{"formula": "elementary step IrH(PF₃)₄* → IrH(PF₃)₃* + PF₃* on Ir(111) at an O precoverage of 5.0 nm⁻²", "case": "A = 1.61 nm²", "xc": "optB88-vdW//rev-vdW-DF2", "remark": "the same calculation in rev-vdW-DF2 missed its lab check on clean surfaces' barriers; any barrier to entering the layer is left out; the saddle is mainly another motion than the bond's breaking", "energy of the transition state relative to the gas-phase reactant [eV]": -0.06}